Computed values

amorphous In-Ga-Zn oxide (In:Ga:Zn = 1:1:2), Zn atom (bonded to 4 O; 2.83 Å from the defect) at an O vacancy holding one H (charge +1; as H on metal; the missing O was bonded to 1 In and 2 Zn; nearest metals Zn at 1.8 Å, In at 2.0 Å, Zn at 2.8 Å, Zn at 2.9 Å and Zn at 3.0 Å) by LAK on r²SCAN geometries (remark: such values missed their lab check; a learned potential made the glass; the sign means little, as η is near 1) => ⁶⁷Zn quadrupolar coupling constant C_Q -33.8 MHz
amorphous InGaZnO4, Zn atom (bonded to 5 O; 3.61 Å from the defect) at interstitial H (charge -1; as H on metal; nearest metals Zn at 1.7 Å, In at 1.9 Å, Zn at 2.4 Å, In at 3.1 Å and Ga at 3.5 Å) by HSE06 on r²SCAN geometries (remark: such values missed their lab check; a learned potential made the glass; usually not the lowest form at this charge) => ⁶⁷Zn quadrupolar coupling constant C_Q -17.2 MHz
amorphous In-Zn oxide (In:Zn = 1:3), Zn atom (bonded to 4 O; to 5 O without the defect; 3.37 Å from the defect) at an O vacancy holding two H (charge 0; as two H on metals; the missing O was bonded to 3 In and 1 Zn; nearest metals In at 2.1 Å, Zn at 2.1 Å, In at 2.2 Å, In at 2.6 Å and Zn at 2.9 Å) by LAK on r²SCAN geometries (remark: such values missed their lab check; a learned potential made the glass) => ⁶⁷Zn quadrupolar coupling constant C_Q 18.6 MHz
amorphous 1:1:4 indium-gallium-zinc oxide, Zn atom (bonded to 4 O; 3.83 Å from the defect) at interstitial H (charge -1; as a hydroxyl; nearest metals Zn at 2.4 Å, Zn at 2.5 Å, Ga at 2.5 Å, Ga at 2.8 Å and In at 3.2 Å) by LAK on r²SCAN geometries (remark: such values missed their lab check; a learned potential made the glass; it may ionize in a larger cell; metals trap two of the electrons, and in HSE06 such forms are almost never as stable as charge +1; includes a lasting rearrangement of the glass; the sign means little, as η is near 1) => ⁶⁷Zn quadrupolar coupling constant C_Q 24.5 MHz
amorphous In-Ga-Zn oxide (In:Ga:Zn = 4:2:3), Zn atom (bonded to 3 O; to 5 O without the defect; 1.96 Å from the defect) at an O vacancy (charge 0; the missing O was bonded to 1 In, 1 Ga and 2 Zn; nearest metals Ga at 1.7 Å, Zn at 1.9 Å, Zn at 2.0 Å, In at 2.9 Å and Ga at 3.2 Å) by r2SCAN (remark: such values missed their lab check; a learned potential made the glass; the sign means little, as η is near 1) => ⁶⁷Zn quadrupolar coupling constant C_Q -14.0 MHz, electric field gradient asymmetry parameter 0.95
amorphous 1:3:6 indium-gallium-zinc oxide, Zn atom (bonded to 4 O at 1.93 to 2.21 Å), defect-free quenched configuration #3 by r²SCAN with semicore states (remark: such values missed their lab check; a learned potential made the glass) => ⁶⁷Zn quadrupolar coupling constant C_Q 35.0 MHz
amorphous 1:3:2 indium-gallium-zinc oxide, Zn atom (bonded to 4 O; to 5 O without the defect; 3.04 Å from the defect) at interstitial H (charge +1; as a hydroxyl; nearest metals Zn at 2.4 Å, Zn at 2.5 Å, In at 2.6 Å, Zn at 2.7 Å and Zn at 3.0 Å) by LAK on r²SCAN geometries (remark: such values missed their lab check; a learned potential made the glass) => ⁶⁷Zn quadrupolar coupling constant C_Q -29.1 MHz
amorphous In-Ga-Zn oxide (In:Ga:Zn = 3:1:2), Zn atom (bonded to 5 O; 3.74 Å from the defect) at an O vacancy holding one H (charge +1; as H on metal; the missing O was bonded to 2 In, 1 Ga and 1 Zn; nearest metals In at 2.0 Å, In at 2.2 Å, Ga at 2.3 Å, Zn at 2.9 Å and Ga at 3.3 Å) by LAK on r²SCAN geometries (remark: such values missed their lab check; a learned potential made the glass) => ⁶⁷Zn quadrupolar coupling constant C_Q 14.1 MHz
amorphous In-Zn oxide (In:Zn = 1:2), Zn atom (bonded to 4 O and 1 H; to 4 O without the defect; 1.84 Å from the defect) at interstitial H (charge -1; as H on metal; nearest metals Zn at 1.6 Å, Zn at 1.8 Å, Zn at 2.3 Å, Zn at 3.1 Å and In at 3.3 Å) by LAK on r²SCAN geometries (remark: such values missed their lab check; a learned potential made the glass; usually not the lowest form at this charge; includes a lasting rearrangement of the glass) => ⁶⁷Zn quadrupolar coupling constant C_Q 20.5 MHz
amorphous In-Ga-Zn oxide (In:Ga:Zn = 2:1:2), Zn atom (bonded to 5 O; to 4 O without the defect; 3.04 Å from the defect) at interstitial H (charge -1; as a hydroxyl; nearest metals Ga at 2.5 Å, Ga at 2.6 Å, Zn at 2.7 Å, Zn at 2.7 Å and Zn at 3.0 Å) by HSE06 on r²SCAN geometries (remark: such values missed their lab check; a learned potential made the glass; it may ionize in a larger cell; metals trap two of the electrons, and in HSE06 such forms are almost never as stable as charge +1; includes a lasting rearrangement of the glass) => ⁶⁷Zn quadrupolar coupling constant C_Q -24.4 MHz
amorphous Ga-Zn oxide (Ga:Zn = 1:2), Zn atom (bonded to 4 O; 3.85 Å from the defect) at interstitial H (charge -1; as a hydroxyl; nearest metals Zn at 2.4 Å, Ga at 2.4 Å, Zn at 2.4 Å, Zn at 2.7 Å and Zn at 2.7 Å) by HSE06 on r²SCAN geometries (remark: such values missed their lab check; a learned potential made the glass; metals trap two of the electrons, and in HSE06 such forms are almost never as stable as charge +1) => ⁶⁷Zn quadrupolar coupling constant C_Q 33.1 MHz